First-principles data

rev-vdW-DF2//r²SCAN+rVV10 gives the etch step (*O)3SiF + CF2(g) → (*O)2SiF-CF2-*O (CF2 inserting into the Si-O back bond) on a-SiO$_{2}$ (4.1 OH/nm²) (at a site with one Si that starts bonded to F at 1.56, O at 1.61, O at 1.62 and O at 1.63 Å, whose 1.61 Å bond breaks, 1.45 nm² cell) (remark: r2SCAN+rVV10 missed its lab check on barriers; one patch of a glass that a learned potential made; one site of one small amorphous model; the surface is metastable, as it has a lower form) a barrier height ΔE‡ above the adsorbed pre-reaction complex of 0.50 eV, a TS energy relative to isolated reactants of 0.12 eV and an E$_{a}$ (reverse) of 0.81 eV.